crystal; case; functional; remark; Ir 4f7/2 binding energy (referenced to the Fermi level, calibrated to one measured line) [eV]; ΔE_B(Ir 4f7/2) relative to the substrate line [eV]; Ir 4f7/2 XPS shift due to initial-state effects, measured from the substrate's own peak [eV]; final-state (screening) contribution to the Ir 4f7/2 binding energy shift from the substrate line [eV]
Ir(111) surface with a 1/4 ML (2×2) oxygen overlayer in fcc hollow sites; "surface Ir atom (bonded to 9 Ir, and to Cl of the adsorbate; 1.2 Å below the adsorbate-free surface's top heavy atom; one of 2 alike) beside intact adsorbed NbCl5, adsorbate coverage of 0.98 per nm²"; r2SCAN ΔSCF on r2SCAN+rVV10 geometries; "its lab check passed, but had no case like this; partly dissociated, with a bond stretched by over 18%; at best metastable, as a reacted form is lower; a bond of the surface opens"; 60.50; -0.31; -0.36; 0.05